Relaxed structures from a DFT study of the N vacancy at the perfect basal screw dislocation in AlN (P63mc)

They can include metastable forms and reference structures, such as a clean host or a free molecule. Learned potentials proposed many of the starting structures, and made any amorphous part.

The defect in the perfect supercell (Al288N287, charge -1), relaxed in r2SCAN:
575
Lattice="16.144 -14.9349 0 16.144 14.9349 0 0 0 12.4276" pbc="T T T"
N 17.989 -13.149 0
Al 14.354 -12.467 0
N 14.347 -10.566 0
N 19.736 -10.577 0
Al 12.556 -9.976 0
Al 17.952 -9.99 0
N 12.552 -8.075 0
N 17.937 -8.082 0
N 23.328 -8.057 0
Al 8.961 -7.481 0
Al 14.348 -7.494 0
Al 19.734 -7.497 0
N 8.96 -5.584 0
N 14.345 -5.591 0
N 19.73 -5.591 0
N 25.116 -5.579 0
Al 7.163 -4.985 -0.001
Al 12.55 -4.998 0
Al 17.936 -5.003 0
Al 23.319 -4.999 0
N 7.17 -3.093 -0.001
N 12.552 -3.097 0
N 17.936 -3.101 0
N 23.318 -3.098 0
N 28.692 -3.098 0
Al 3.404 -2.462 -0.001
Al 8.955 -2.492 -0.001
Al 14.345 -2.51 0
Al 19.73 -2.513 0
Al 25.112 -2.508 0
N 8.971 -0.593 0
N 14.35 -0.611 0
N 19.731 -0.612 0
N 25.11 -0.607 0
N 30.481 -0.612 0
Al 1.862 -0.202 0
Al 7.154 0.001 0
Al 12.555 -0.02 0
Al 17.937 -0.024 0
Al 23.317 -0.02 0
Al 28.696 -0.018 0
N 7.188 1.91 0
N 12.56 1.88 0
N 17.939 1.876 0
N 23.318 1.88 0
N 28.698 1.883 0
Al 3.64 2.415 0
Al 8.979 2.479 0
Al 14.352 2.465 0
Al 19.732 2.466 0
Al 25.111 2.472 0
N 8.984 4.382 0
N 14.352 4.362 0
N 19.732 4.364 0
N 25.109 4.372 0
Al 7.191 4.98 0
Al 12.56 4.959 0
Al 17.937 4.953 -0.001
Al 23.315 4.963 -0.001
N 17.932 6.849 -0.001
N 12.557 6.858 0
N 23.312 6.862 -0.001
Al 14.352 7.443 0
Al 19.729 7.44 -0.001
Al 8.976 7.457 0
N 14.348 9.341 0
N 19.715 9.328 -0.001
Al 12.558 9.939 0
Al 17.899 9.861 -0.001
N 17.809 11.7 0
Al 14.346 12.422 0
Al 4.564 0.088 1.376
N 15.252 -13.053 1.549
Al 17.069 -12.504 1.534
N 17.047 -10.587 1.545
N 4.456 -3.074 1.514
Al 6.257 -2.491 1.543
Al 20.609 9.962 1.536
Al 17.023 12.412 1.549
N 11.656 -10.563 1.553
Al 15.255 -9.989 1.55
Al 20.631 -9.993 1.552
N 9.86 -8.073 1.553
N 15.246 -8.083 1.552
N 20.631 -8.079 1.553
Al 11.653 -7.485 1.552
Al 17.039 -7.492 1.55
Al 22.423 -7.488 1.554
N 6.263 -5.579 1.55
N 11.652 -5.585 1.553
N 17.036 -5.589 1.552
N 22.422 -5.584 1.554
Al 9.856 -4.99 1.552
Al 15.243 -5.001 1.552
Al 20.627 -5.003 1.553
Al 26.012 -4.993 1.554
N 9.859 -3.092 1.552
N 15.244 -3.1 1.553
N 20.627 -3.1 1.553
N 26.007 -3.093 1.554
Al 11.652 -2.506 1.553
Al 17.038 -2.513 1.553
Al 22.421 -2.511 1.553
Al 27.802 -2.506 1.554
N 0.859 -0.622 1.574
N 6.33 -0.61 1.578
N 11.661 -0.606 1.553
N 17.04 -0.613 1.553
N 22.421 -0.61 1.553
N 27.798 -0.605 1.555
Al 9.863 -0.013 1.552
Al 15.246 -0.023 1.553
Al 20.628 -0.023 1.553
Al 26.007 -0.017 1.554
Al 31.382 -0.019 1.552
N 9.875 1.889 1.555
N 15.249 1.877 1.554
N 20.628 1.877 1.553
N 26.007 1.883 1.553
N 4.527 1.99 1.611
Al 6.308 2.512 1.565
Al 11.665 2.472 1.554
Al 17.042 2.465 1.554
Al 22.422 2.47 1.553
Al 27.803 2.472 1.553
N 6.303 4.407 1.555
N 11.668 4.372 1.554
N 17.042 4.364 1.555
N 22.421 4.368 1.553
Al 9.874 4.966 1.554
Al 15.247 4.951 1.554
Al 20.627 4.957 1.554
Al 26.006 4.962 1.553
N 15.24 6.845 1.555
N 9.871 6.867 1.554
N 20.625 6.852 1.554
Al 17.035 7.426 1.563
Al 11.664 7.452 1.554
Al 22.413 7.458 1.552
N 17.024 9.308 1.576
N 11.661 9.351 1.554
Al 15.244 9.933 1.556
N 15.222 11.829 1.562
N 3.616 -0.56 3.015
N 17.945 -13.047 3.11
Al 14.357 -12.466 3.103
N 14.349 -10.564 3.105
N 19.727 -10.538 3.121
Al 12.556 -9.976 3.105
Al 17.934 -9.98 3.103
N 12.552 -8.075 3.106
N 17.932 -8.075 3.105
N 23.326 -8.061 3.111
Al 8.961 -7.48 3.105
Al 14.348 -7.491 3.104
Al 19.73 -7.495 3.104
N 8.959 -5.582 3.105
N 14.345 -5.589 3.105
N 19.729 -5.589 3.106
N 25.115 -5.58 3.107
Al 7.162 -4.987 3.103
Al 12.55 -4.997 3.106
Al 17.935 -5.003 3.106
Al 23.319 -4.997 3.106
N 7.164 -3.094 3.103
N 12.552 -3.097 3.106
N 17.935 -3.101 3.106
N 23.318 -3.096 3.107
N 28.693 -3.095 3.11
Al 3.583 -2.461 3.062
Al 8.956 -2.5 3.104
Al 14.345 -2.511 3.106
Al 19.729 -2.512 3.106
Al 25.112 -2.506 3.107
N 8.982 -0.601 3.114
N 14.351 -0.611 3.107
N 19.731 -0.612 3.106
N 25.111 -0.606 3.108
N 30.484 -0.604 3.112
Al 1.809 -0.014 3.081
Al 7.187 -0.006 3.114
Al 12.556 -0.019 3.107
Al 17.937 -0.024 3.107
Al 23.317 -0.019 3.107
Al 28.698 -0.015 3.109
N 7.197 1.898 3.115
N 12.561 1.881 3.108
N 17.939 1.876 3.107
N 23.318 1.881 3.107
N 28.7 1.886 3.106
Al 3.594 2.494 3.125
Al 8.982 2.479 3.111
Al 14.353 2.467 3.108
Al 19.733 2.466 3.107
Al 25.111 2.473 3.107
N 8.98 4.381 3.11
N 14.354 4.365 3.11
N 19.734 4.363 3.108
N 25.109 4.373 3.107
Al 7.186 4.975 3.112
Al 12.562 4.961 3.108
Al 17.941 4.953 3.11
Al 23.315 4.964 3.106
N 17.941 6.847 3.113
N 12.558 6.86 3.108
N 23.312 6.864 3.106
Al 14.352 7.448 3.108
Al 8.974 7.456 3.108
Al 19.73 7.455 3.104
N 14.346 9.345 3.112
N 19.729 9.353 3.1
Al 12.557 9.941 3.108
Al 17.936 9.941 3.103
N 17.936 11.839 3.103
Al 14.345 12.432 3.11
N 4.471 -3.069 4.642
Al 4.486 -0.003 4.623
N 15.248 -13.051 4.659
Al 17.044 -12.464 4.656
N 11.656 -10.562 4.66
N 17.037 -10.561 4.66
Al 15.245 -9.977 4.66
Al 20.63 -9.964 4.663
N 9.859 -8.072 4.66
N 15.242 -8.075 4.66
N 20.631 -8.063 4.663
Al 11.654 -7.485 4.659
Al 17.038 -7.49 4.659
Al 22.424 -7.48 4.662
N 6.268 -5.577 4.659
N 11.652 -5.585 4.659
N 17.036 -5.588 4.66
N 22.422 -5.579 4.661
Al 9.855 -4.992 4.659
Al 15.242 -5.001 4.659
Al 20.626 -5 4.659
Al 26.011 -4.992 4.661
N 9.858 -3.093 4.66
N 15.243 -3.1 4.66
N 20.626 -3.098 4.659
N 26.008 -3.093 4.662
Al 6.269 -2.491 4.653
Al 11.652 -2.507 4.66
Al 17.038 -2.513 4.66
Al 22.42 -2.509 4.66
Al 27.802 -2.503 4.662
N 0.913 -0.599 4.655
N 6.281 -0.593 4.66
N 11.664 -0.607 4.662
N 17.041 -0.613 4.66
N 22.421 -0.609 4.66
N 27.8 -0.603 4.663
Al 9.87 -0.013 4.663
Al 15.248 -0.023 4.66
Al 20.627 -0.022 4.66
Al 26.009 -0.016 4.661
Al 31.402 -0.017 4.655
N 4.491 1.895 4.669
N 9.877 1.888 4.664
N 15.251 1.876 4.66
N 20.629 1.877 4.661
N 26.008 1.885 4.66
Al 6.282 2.481 4.659
Al 11.667 2.473 4.662
Al 17.043 2.466 4.661
Al 22.421 2.472 4.66
Al 27.804 2.473 4.66
N 6.283 4.385 4.66
N 11.667 4.373 4.662
N 17.044 4.364 4.662
N 22.42 4.371 4.66
Al 9.874 4.966 4.662
Al 15.252 4.959 4.66
Al 20.627 4.963 4.66
Al 26.006 4.963 4.66
N 9.871 6.866 4.662
N 15.251 6.858 4.661
N 20.625 6.862 4.66
Al 11.664 7.453 4.661
Al 17.044 7.452 4.66
Al 22.415 7.46 4.66
N 11.66 9.352 4.662
N 17.042 9.35 4.662
Al 15.25 9.943 4.659
Al 20.619 9.963 4.651
N 15.249 11.843 4.66
Al 17.048 12.436 4.654
N 17.939 -13.043 6.214
Al 14.353 -12.465 6.214
N 14.346 -10.563 6.214
N 19.733 -10.555 6.214
Al 12.554 -9.974 6.213
Al 17.938 -9.976 6.214
N 12.55 -8.074 6.213
N 17.936 -8.073 6.214
N 23.324 -8.067 6.214
Al 8.962 -7.48 6.213
Al 14.345 -7.487 6.214
Al 19.73 -7.483 6.214
N 8.959 -5.581 6.213
N 14.344 -5.587 6.213
N 19.728 -5.582 6.214
N 25.113 -5.581 6.214
Al 7.163 -4.985 6.213
Al 12.549 -4.997 6.213
Al 17.933 -5 6.214
Al 23.319 -4.993 6.214
N 7.164 -3.086 6.213
N 12.551 -3.098 6.213
N 17.934 -3.1 6.213
N 23.318 -3.094 6.213
N 28.702 -3.092 6.214
Al 3.587 -2.487 6.213
Al 8.959 -2.5 6.213
Al 14.346 -2.511 6.213
Al 19.729 -2.513 6.213
Al 25.111 -2.504 6.214
N 3.598 -0.589 6.214
N 8.969 -0.6 6.213
N 14.353 -0.612 6.213
N 19.731 -0.612 6.213
N 25.11 -0.605 6.214
N 30.501 -0.602 6.214
Al 1.803 -0.009 6.214
Al 7.17 -0.006 6.213
Al 12.56 -0.019 6.213
Al 17.938 -0.024 6.213
Al 23.317 -0.018 6.213
Al 28.706 -0.016 6.214
N 7.182 1.895 6.213
N 12.565 1.881 6.213
N 17.94 1.875 6.213
N 23.318 1.882 6.213
N 28.7 1.884 6.214
Al 3.592 2.475 6.214
Al 8.974 2.477 6.213
Al 14.355 2.469 6.213
Al 19.732 2.469 6.213
Al 25.112 2.474 6.213
N 8.976 4.379 6.213
N 14.356 4.369 6.213
N 19.733 4.368 6.213
N 25.109 4.373 6.213
Al 7.179 4.966 6.214
Al 12.563 4.963 6.213
Al 17.94 4.961 6.213
Al 23.316 4.965 6.213
N 12.562 6.862 6.213
N 17.94 6.86 6.213
N 23.313 6.864 6.213
Al 8.972 7.454 6.214
Al 14.355 7.453 6.213
Al 19.732 7.462 6.213
N 14.352 9.352 6.214
N 19.733 9.363 6.213
Al 12.56 9.943 6.214
Al 17.938 9.95 6.213
N 17.937 11.847 6.213
Al 14.356 12.433 6.214
N 15.248 -13.051 7.768
Al 17.044 -12.464 7.771
N 11.656 -10.562 7.767
N 17.037 -10.561 7.767
Al 15.246 -9.977 7.767
Al 20.63 -9.964 7.763
N 9.859 -8.072 7.767
N 15.242 -8.075 7.767
N 20.631 -8.064 7.764
Al 11.654 -7.485 7.768
Al 17.038 -7.49 7.768
Al 22.424 -7.48 7.765
N 6.269 -5.577 7.767
N 11.652 -5.585 7.767
N 17.036 -5.588 7.767
N 22.422 -5.58 7.766
Al 9.856 -4.992 7.768
Al 15.242 -5.001 7.768
Al 20.626 -5 7.768
Al 26.011 -4.992 7.766
N 4.471 -3.069 7.784
N 9.858 -3.093 7.767
N 15.243 -3.1 7.767
N 20.626 -3.098 7.767
N 26.008 -3.093 7.765
Al 6.269 -2.491 7.773
Al 11.652 -2.507 7.767
Al 17.038 -2.513 7.767
Al 22.42 -2.509 7.767
Al 27.802 -2.503 7.765
N 0.913 -0.599 7.772
N 6.282 -0.593 7.766
N 11.664 -0.607 7.764
N 17.041 -0.613 7.767
N 22.421 -0.609 7.767
N 27.8 -0.603 7.764
Al 4.486 -0.003 7.803
Al 9.87 -0.013 7.763
Al 15.248 -0.023 7.767
Al 20.627 -0.022 7.767
Al 26.009 -0.016 7.766
Al 31.402 -0.017 7.772
N 4.491 1.895 7.758
N 9.877 1.888 7.763
N 15.251 1.876 7.766
N 20.629 1.877 7.766
N 26.008 1.884 7.767
Al 6.282 2.481 7.768
Al 11.667 2.473 7.765
Al 17.043 2.466 7.766
Al 22.421 2.472 7.767
Al 27.804 2.473 7.767
N 6.283 4.384 7.766
N 11.667 4.373 7.765
N 17.044 4.364 7.765
N 22.421 4.371 7.767
Al 9.874 4.966 7.765
Al 15.252 4.959 7.766
Al 20.627 4.963 7.766
Al 26.006 4.963 7.767
N 9.871 6.866 7.765
N 15.251 6.858 7.766
N 20.625 6.862 7.766
Al 11.664 7.453 7.766
Al 17.044 7.452 7.766
Al 22.415 7.459 7.767
N 11.66 9.352 7.765
N 17.042 9.35 7.764
Al 15.25 9.943 7.768
Al 20.619 9.963 7.776
N 15.249 11.843 7.767
Al 17.048 12.436 7.772
N 17.945 -13.047 9.317
Al 14.357 -12.466 9.324
N 14.349 -10.564 9.322
N 19.727 -10.538 9.306
Al 12.556 -9.976 9.322
Al 17.934 -9.98 9.324
N 12.552 -8.075 9.321
N 17.932 -8.075 9.322
N 23.326 -8.061 9.316
Al 8.962 -7.48 9.321
Al 14.348 -7.491 9.323
Al 19.73 -7.495 9.323
N 8.96 -5.582 9.322
N 14.345 -5.589 9.322
N 19.729 -5.589 9.321
N 25.115 -5.58 9.32
Al 7.162 -4.987 9.324
Al 12.55 -4.997 9.321
Al 17.935 -5.003 9.321
Al 23.319 -4.997 9.321
N 7.164 -3.094 9.324
N 12.552 -3.097 9.32
N 17.935 -3.101 9.321
N 23.318 -3.096 9.32
N 28.693 -3.095 9.317
Al 8.957 -2.5 9.323
Al 14.345 -2.511 9.321
Al 19.729 -2.512 9.321
Al 25.112 -2.506 9.32
N 8.983 -0.601 9.312
N 14.351 -0.611 9.32
N 19.731 -0.612 9.32
N 25.111 -0.606 9.319
N 30.484 -0.604 9.315
Al 1.809 -0.014 9.346
Al 7.187 -0.006 9.312
Al 12.556 -0.019 9.32
Al 17.937 -0.024 9.32
Al 23.317 -0.019 9.32
Al 28.698 -0.015 9.318
N 7.197 1.898 9.312
N 12.561 1.881 9.319
N 17.939 1.876 9.32
N 23.318 1.881 9.32
N 28.7 1.885 9.321
Al 3.594 2.494 9.302
Al 8.982 2.479 9.316
Al 14.353 2.467 9.319
Al 19.733 2.466 9.32
Al 25.111 2.473 9.32
N 8.98 4.381 9.317
N 14.354 4.365 9.317
N 19.734 4.363 9.319
N 25.109 4.373 9.32
Al 7.186 4.975 9.315
Al 12.562 4.961 9.319
Al 17.941 4.953 9.317
Al 23.315 4.964 9.321
N 17.941 6.847 9.314
N 12.558 6.86 9.319
N 23.312 6.864 9.321
Al 14.352 7.448 9.319
Al 8.974 7.456 9.319
Al 19.73 7.455 9.322
N 14.346 9.345 9.315
N 19.729 9.353 9.326
Al 12.557 9.941 9.319
Al 17.936 9.941 9.323
N 17.936 11.839 9.324
Al 14.345 12.432 9.318
Al 3.583 -2.461 9.365
N 3.617 -0.56 9.411
N 6.331 -0.61 10.849
N 4.527 1.99 10.816
N 15.252 -13.053 10.878
Al 17.069 -12.504 10.893
N 11.656 -10.563 10.874
N 17.047 -10.587 10.882
Al 15.255 -9.989 10.877
Al 20.631 -9.994 10.874
N 9.86 -8.074 10.874
N 15.246 -8.083 10.874
N 20.631 -8.079 10.874
Al 11.654 -7.485 10.874
Al 17.039 -7.492 10.877
Al 22.423 -7.488 10.873
N 6.263 -5.58 10.876
N 11.652 -5.585 10.874
N 17.036 -5.589 10.875
N 22.422 -5.584 10.873
Al 9.856 -4.99 10.875
Al 15.243 -5.001 10.875
Al 20.627 -5.003 10.874
Al 26.012 -4.993 10.873
N 4.457 -3.074 10.912
N 9.859 -3.092 10.875
N 15.244 -3.1 10.874
N 20.627 -3.1 10.874
N 26.007 -3.093 10.873
Al 6.257 -2.492 10.883
Al 11.652 -2.506 10.874
Al 17.038 -2.513 10.874
Al 22.421 -2.511 10.874
Al 27.802 -2.506 10.873
N 0.859 -0.622 10.853
N 11.661 -0.606 10.873
N 17.04 -0.613 10.874
N 22.421 -0.61 10.874
N 27.798 -0.605 10.872
Al 9.863 -0.013 10.874
Al 15.246 -0.023 10.874
Al 20.628 -0.023 10.874
Al 26.007 -0.017 10.873
Al 31.383 -0.019 10.876
N 9.875 1.889 10.872
N 15.249 1.877 10.873
N 20.628 1.877 10.874
N 26.007 1.883 10.874
Al 6.308 2.512 10.862
Al 11.665 2.472 10.873
Al 17.042 2.465 10.873
Al 22.422 2.47 10.874
Al 27.803 2.472 10.874
N 6.303 4.407 10.872
N 11.668 4.372 10.872
N 17.042 4.364 10.872
N 22.421 4.368 10.874
Al 9.874 4.966 10.873
Al 15.247 4.951 10.873
Al 20.627 4.957 10.873
Al 26.006 4.962 10.874
N 15.24 6.845 10.872
N 9.871 6.867 10.873
N 20.625 6.852 10.872
Al 17.035 7.426 10.863
Al 11.664 7.452 10.873
Al 22.413 7.458 10.875
N 17.024 9.308 10.851
N 11.661 9.351 10.873
Al 15.245 9.933 10.871
Al 20.609 9.961 10.89
N 15.222 11.829 10.865
Al 17.023 12.412 10.878
Al 4.564 0.087 11.05
